First-principles data

[hybrid DFT (HSE06)] tetragonal Cd3SnSe4 in I-42m, uniaxial strain ε = +1% along [100]: calculated E_g (direct) = 2.146 eV, ΔE vs. the undeformed cell = 0.186 meV/atom, tension-positive uniaxial stress = 0.195 GPa
[hybrid DFT (HSE06)] orthorhombic V2CN in Amm2: calculated VBM–CBM gap = 0.0 eV
[DFT-LDA] cubic CaSiF6 in Fm-3m: V/N = 15 Å³/atom
[DFT (PBEsol)] trigonal InGa3P2As2 in P3m1 (remark: without LO-TO splitting): ω_max(Γ) = 362 1/cm
[EV93] orthorhombic SrCaMgPAs in Cmc21: hole conductivity effective mass (directional harmonic mean) = 0.633 m_e
[SevenNet-l3i5 (machine-learned potential)] PdTe2 in P-3m1, +1% uniaxial strain along [11-20]: ΔE vs. the undeformed cell = 0.344 meV/atom, tension-positive uniaxial stress = 0.452 GPa
[B1WC] rhombohedral Zr3S2Se4 in R3, under 1 GPa: calculated E_g (direct) = 1.938 eV
[DFT (r2SCAN)] trigonal InAl3N2As2 in P3m1: a-axis length = 3.663 Å, lattice constant c = 12.07 Å, theoretical density = 4.423 g/cc, average nearest-neighbor distance = 2.163 Å, minimum distance from As to its nearest neighbors = 2.343 Å, largest As–ligand distance in the first coordination shell = 2.439 Å